Simulation summary

Task: estimate the r²SCAN+rVV10 result for a neutral Ag monovacancy in AgZn₂AlTe₄ in #121 (Ag-rich).
Answer: unrelaxed formation energy 1.05 eV

Q: What does r²SCAN give for a neutral Cu monovacancy in B2 PdCu in #221 (Cu-rich)?
A: The unrelaxed formation energy is 1.51 eV and the change of net moment is 0.0 μB.

Q: What does r²SCAN give for a neutral Al monovacancy in monoclinic AlNbO₄ (Al-rich)?
A: The unrelaxed formation energy is 14.94 eV and the change of net moment is 1 μB.

Q: What does r²SCAN give for a neutral Si monovacancy in τ7-Fe₂Al₃Si₃ (site 4e at 0.18 0.62 0.65, Si-rich)?
A: The unrelaxed formation energy is 1.71 eV and the change of net moment is 0.0 μB.

Q: What does r²SCAN give for a neutral Ir monovacancy in CsCl-type IrGa (Ir-rich)?
A: The unrelaxed formation energy is 0.37 eV and the change of net moment is 0.0 μB.

Q: What does r²SCAN give for a neutral Zn monovacancy in Zn₄InGaO₇ in #194 (site 4e at 0 0 0.17, Zn-rich)?
A: The unrelaxed formation energy is 6.88 eV.

Q: What does r²SCAN give for a neutral B monovacancy in V₃B₄ in #71 (site 4i at 0 0 0.43, B-rich)?
A: The unrelaxed formation energy is 1.90 eV and the change of net moment is 0.0 μB.

Task: estimate the r²SCAN result for a neutral Ca vacancy in CaNi3 in R-3m (site 6c at 0 0 0.14, Ca-rich).
Answer: unrelaxed formation energy 2.56 eV and change of net moment 1.3 μB

Task: estimate the r²SCAN+rVV10 result for a neutral Te monovacancy in Cd₅TeS₄ in #119 (Te-rich).
Answer: unrelaxed formation energy 3.07 eV and change of net moment 0.0 μB

Q: What does r²SCAN give for a neutral O vacancy in BiOSe in I4/mmm (O-rich)?
A: The unrelaxed formation energy is 3.50 eV and the change of net moment is 0.0 μB.

Q: What does r²SCAN give for a neutral Al monovacancy in GaAlP₂ in #115 (Al-rich)?
A: The unrelaxed formation energy is 5.37 eV and the change of net moment is 3 μB.

Task: estimate the r²SCAN result for a neutral Rh monovacancy in Sc₂Rh₅SiB₂ in #127 (site 2c at 0 0.5 0.5, Rh-rich).
Answer: unrelaxed formation energy 2.80 eV and change of net moment 0.0 μB

Q: What does r²SCAN give for a neutral N vacancy in Sr(NO3)2 in Pa-3 (N-rich)?
A: The unrelaxed formation energy is 7.42 eV and the change of net moment is 1 μB.

Q: What does r²SCAN give for a neutral Sn monovacancy in NiAs-type CuSn (Sn-rich)?
A: The unrelaxed formation energy is 1.67 eV and the change of net moment is 0.0 μB.

Q: What does r²SCAN+rVV10 give for a neutral P monovacancy in Rb₃Ti₃P₇S₂₅ in #173 (site 6c at 0.13 0.64 0.51, P-rich)?
A: The unrelaxed formation energy is 7.07 eV and the change of net moment is 1 μB.

Task: estimate the r²SCAN result for a neutral Ta monovacancy in D03 TaW₃ (Ta-rich) (remark: ends as W on Ta's site beside a vacancy of W).
Answer: unrelaxed formation energy 4.92 eV and change of net moment 0.0 μB

Task: estimate the r²SCAN result for a neutral N monovacancy in rocksalt CrN in #225 (N-rich).
Answer: unrelaxed formation energy 2.36 eV

Task: estimate the r²SCAN result for a neutral B vacancy in LaPt2B in P6222 (B-rich).
Answer: unrelaxed formation energy 1.51 eV and change of net moment 0.0 μB

Task: estimate the r²SCAN result for a neutral O vacancy in Ca3IrO6 in R-3 (site 18f at 0.03 0.19 0.4, O-rich).
Answer: unrelaxed formation energy 4.14 eV and change of net moment 0.1 μB

Q: What does r²SCAN give for a neutral Y monovacancy in YCo₉Si₂ in #141 (Y-rich)?
A: The unrelaxed formation energy is 5.14 eV and the change of net moment is 1.5 μB.

Q: What does r²SCAN give for a neutral Zr monovacancy in AlZr₃N₂ in #194 (site 2a at 0 0 0, Zr-rich)?
A: The unrelaxed formation energy is 5.05 eV and the change of net moment is 0.0 μB.

Task: estimate the r²SCAN result for a neutral Ag monovacancy in β-AgGaO₂ (Ag-rich).
Answer: unrelaxed formation energy 1.52 eV and change of net moment 1 μB

Task: estimate the r²SCAN result for a neutral Sc monovacancy in ScFe₄P₂ in #136 (Sc-rich).
Answer: unrelaxed formation energy 4.22 eV and change of net moment 0.6 μB

Q: What does r²SCAN+rVV10 give for a neutral Cs vacancy in zero-dimensional perovskite Cs4PbBr6 in R-3c (site 6a at 0 0 0.25, Cs-rich)?
A: The unrelaxed formation energy is 4.95 eV and the change of net moment is 1 μB.